Calculated properties

r2SCAN meta-GGA predicts that orthorhombic ordered Ge0.25Si0.75 [Fmm2] (uniaxial strain ε = -1% along [100]) has a lattice constant a of 3.839 Å, a lattice constant b of 9.461 Å, a lattice constant c of 9.568 Å, a density of 2.998 g/cm³, a mean distance to the nearest neighbour of 2.355 Å and a shortest distance from Ge to its first shell of neighbours of 2.372 Å.
HSE06@PBE predicts that monoclinic AlBN2 [Cm] (-1% (001) biaxial strain) has a calculated band gap of 4.22 eV.
Measurements on unstrained InN (wurtzite, P63mc) find a hole mobility of 30 cm²/(V s) (300 K). PBEsol on HSE06 bands + SOC predicts that wurtzite indium mononitride [P6_3mc] (+3.6% (0001) biaxial strain) (remark: doubtful) has a hole mobility at 300 K (in the strained plane, on average) of 49.26 cm²/(V s).
DFT (PBEsol) gives trigonal YAlN2 [P3m1] a mean electron effective mass of 0.25 m_e.